Computed values

Q: What does r2SCANh give for SrHg7Zn8S16 (P1)?
A: The energy of formation is -0.70 eV per atom.